Computed values

Hf/Ir(100), single adatom at a close-packed step
functional: transition-state theory on RPBE with r2SCAN+rVV10's prefactor
remark: the same calculation in r2SCAN+rVV10 missed its lab check on barriers
single-path hop rate of a step-attached adatom along the step foot at 25 °C: 6.1 s⁻¹
single-path hop rate of a step-attached adatom along the step foot at 100 °C: 1400 s⁻¹
single-path hop rate of a step-attached adatom along the step foot at 250 °C: 640000 s⁻¹
single-path hop rate of a step-attached adatom along the step foot at 400 °C: 1.9e+07 s⁻¹